Simulation summary

r2SCAN gives Mo₇₉Ge₂₁ glass (remark: a learned potential made the glass; some cells are partly ordered; this method failed its lab check) a total thermal conductivity at 300 K of 5.93 W m-1 K-1, an electronic part of the thermal conductivity (κ_el) at 300 K of 5.17 W m-1 K-1 and a lattice thermal conductivity κ_L at 300 K of 0.76 W m-1 K-1.
r2SCAN gives amorphous Ni48B29P23 (remark: a learned potential made the glass; this method failed its lab check) a total thermal conductivity at 300 K of 4.19 W m-1 K-1, an electronic part of the thermal conductivity (κ_el) at 300 K of 3.55 W m-1 K-1 and a lattice thermal conductivity κ_L at 300 K of 0.64 W m-1 K-1.
r2SCAN predicts that Ni₀.₅Ta₀.₁B₀.₄ glass (remark: a learned potential made the glass; this method failed its lab check) has a total thermal conductivity at 300 K of 4.75 W m-1 K-1, an electronic part of the thermal conductivity (κ_el) at 300 K of 4.10 W m-1 K-1 and a lattice thermal conductivity κ_L at 300 K of 0.65 W m-1 K-1.
r2SCAN gives Zr₅₂.₅Cu₁₇.₉Ni₁₄.₆Al₁₀Ti₅ glass (remark: a learned potential made the glass; this method failed its lab check) a total thermal conductivity at 300 K of 4.77 W m-1 K-1, an electronic part of the thermal conductivity (κ_el) at 300 K of 4.21 W m-1 K-1 and a lattice thermal conductivity κ_L at 300 K of 0.56 W m-1 K-1.
r2SCAN gives Ni₅₃Ir₂₉N₁₃Si₅ glass (remark: a learned potential made the glass; this method failed its lab check) a total thermal conductivity at 300 K of 6.30 W m-1 K-1, an electronic part of the thermal conductivity (κ_el) at 300 K of 5.78 W m-1 K-1 and a lattice thermal conductivity κ_L at 300 K of 0.53 W m-1 K-1.
r2SCAN gives Zr₅₄Cu₂₈Al₁₈ glass (remark: a learned potential made the glass; this method failed its lab check) a total thermal conductivity at 300 K of 4.67 W m-1 K-1, an electronic part of the thermal conductivity (κ_el) at 300 K of 4.14 W m-1 K-1 and a lattice thermal conductivity κ_L at 300 K of 0.53 W m-1 K-1.
r2SCAN predicts that amorphous Ti45B32Ta23 (remark: a learned potential made the glass; this method failed its lab check) has a total thermal conductivity at 300 K of 4.32 W m-1 K-1, an electronic part of the thermal conductivity (κ_el) at 300 K of 3.82 W m-1 K-1 and a lattice thermal conductivity κ_L at 300 K of 0.51 W m-1 K-1.
r2SCAN gives Ca₀.₈Al₀.₂ glass (remark: a learned potential made the glass; this method failed its lab check) a total thermal conductivity at 300 K of 6.37 W m-1 K-1, an electronic part of the thermal conductivity (κ_el) at 300 K of 5.95 W m-1 K-1 and a lattice thermal conductivity κ_L at 300 K of 0.42 W m-1 K-1.
r2SCAN predicts that Cu₀.₉Hf₀.₁ glass (remark: a learned potential made the glass; some cells are partly ordered; this method failed its lab check) has a total thermal conductivity at 300 K of 9.08 W m-1 K-1, an electronic part of the thermal conductivity (κ_el) at 300 K of 8.35 W m-1 K-1 and a lattice thermal conductivity κ_L at 300 K of 0.74 W m-1 K-1.
r2SCAN predicts that Zr₅₃B₂₅Nb₂₂ glass (remark: a learned potential made the glass; this method failed its lab check) has a total thermal conductivity at 300 K of 4.93 W m-1 K-1, an electronic part of the thermal conductivity (κ_el) at 300 K of 4.37 W m-1 K-1 and a lattice thermal conductivity κ_L at 300 K of 0.57 W m-1 K-1.
r2SCAN predicts that amorphous Ca70Zr20Mg5P5 (remark: a learned potential made the glass; the alloy has partly unmixed; this method failed its lab check) has a total thermal conductivity at 300 K of 6.18 W m-1 K-1, an electronic part of the thermal conductivity (κ_el) at 300 K of 5.78 W m-1 K-1 and a lattice thermal conductivity κ_L at 300 K of 0.39 W m-1 K-1.
r2SCAN predicts that Ni₆₆Si₃₄ glass (remark: a learned potential made the glass; this method failed its lab check) has a total thermal conductivity at 300 K of 5.76 W m-1 K-1, an electronic part of the thermal conductivity (κ_el) at 300 K of 4.94 W m-1 K-1 and a lattice thermal conductivity κ_L at 300 K of 0.82 W m-1 K-1.
r2SCAN predicts that amorphous Ni56Si23Mo21 (remark: a learned potential made the glass; this method failed its lab check) has a total thermal conductivity at 300 K of 5.42 W m-1 K-1, an electronic part of the thermal conductivity (κ_el) at 300 K of 4.65 W m-1 K-1 and a lattice thermal conductivity κ_L at 300 K of 0.77 W m-1 K-1.
r2SCAN predicts that Ni₆₈Si₂₇Ta₅ glass (remark: a learned potential made the glass; this method failed its lab check) has a total thermal conductivity at 300 K of 5.80 W m-1 K-1, an electronic part of the thermal conductivity (κ_el) at 300 K of 5.03 W m-1 K-1 and a lattice thermal conductivity κ_L at 300 K of 0.77 W m-1 K-1.
r2SCAN gives Ni₆₁Au₂₂P₁₇ glass (remark: a learned potential made the glass; the alloy has partly unmixed; this method failed its lab check) a total thermal conductivity at 300 K of 7.03 W m-1 K-1, an electronic part of the thermal conductivity (κ_el) at 300 K of 6.48 W m-1 K-1 and a lattice thermal conductivity κ_L at 300 K of 0.55 W m-1 K-1.
r2SCAN predicts that Ta₆₅Ir₂₁Si₁₄ glass (remark: a learned potential made the glass; this method failed its lab check) has a total thermal conductivity at 300 K of 4.41 W m-1 K-1, an electronic part of the thermal conductivity (κ_el) at 300 K of 3.92 W m-1 K-1 and a lattice thermal conductivity κ_L at 300 K of 0.49 W m-1 K-1.
r2SCAN predicts that Nb₇₈Ge₂₂ glass (remark: a learned potential made the glass; this method failed its lab check) has a total thermal conductivity at 300 K of 5.44 W m-1 K-1, an electronic part of the thermal conductivity (κ_el) at 300 K of 4.75 W m-1 K-1 and a lattice thermal conductivity κ_L at 300 K of 0.69 W m-1 K-1.
r2SCAN predicts that Ni₆₃B₃₇ glass (remark: a learned potential made the glass; this method failed its lab check) has a total thermal conductivity at 300 K of 5.75 W m-1 K-1, an electronic part of the thermal conductivity (κ_el) at 300 K of 4.89 W m-1 K-1 and a lattice thermal conductivity κ_L at 300 K of 0.86 W m-1 K-1.
r2SCAN predicts that Ni₆₅Zn₃₅ glass (remark: a learned potential made the glass; some cells are partly ordered; this method failed its lab check) has a total thermal conductivity at 300 K of 8.62 W m-1 K-1, an electronic part of the thermal conductivity (κ_el) at 300 K of 7.71 W m-1 K-1 and a lattice thermal conductivity κ_L at 300 K of 0.91 W m-1 K-1.
r2SCAN predicts that W₇₁Al₂₉ glass (remark: a learned potential made the glass; some cells are partly ordered; this method failed its lab check) has a total thermal conductivity at 300 K of 4.64 W m-1 K-1, an electronic part of the thermal conductivity (κ_el) at 300 K of 4.17 W m-1 K-1 and a lattice thermal conductivity κ_L at 300 K of 0.47 W m-1 K-1.
r2SCAN gives amorphous Ti65P18Al17 (remark: a learned potential made the glass; this method failed its lab check) a total thermal conductivity at 300 K of 4.32 W m-1 K-1, an electronic part of the thermal conductivity (κ_el) at 300 K of 3.51 W m-1 K-1 and a lattice thermal conductivity κ_L at 300 K of 0.81 W m-1 K-1.
r2SCAN predicts that W₀.₅Ti₀.₁B₀.₄ glass (remark: a learned potential made the glass; this method failed its lab check) has a total thermal conductivity at 300 K of 4.56 W m-1 K-1, an electronic part of the thermal conductivity (κ_el) at 300 K of 4.09 W m-1 K-1 and a lattice thermal conductivity κ_L at 300 K of 0.48 W m-1 K-1.
r2SCAN gives Ta₇₃Ni₂₇ glass (remark: a learned potential made the glass; some cells are partly ordered; this method failed its lab check) a total thermal conductivity at 300 K of 5.54 W m-1 K-1, an electronic part of the thermal conductivity (κ_el) at 300 K of 5.00 W m-1 K-1 and a lattice thermal conductivity κ_L at 300 K of 0.54 W m-1 K-1.
r2SCAN gives Ca₀.₇Mg₀.₂La₀.₁ glass (remark: a learned potential made the glass; this method failed its lab check) a total thermal conductivity at 300 K of 7.01 W m-1 K-1, an electronic part of the thermal conductivity (κ_el) at 300 K of 6.67 W m-1 K-1 and a lattice thermal conductivity κ_L at 300 K of 0.35 W m-1 K-1.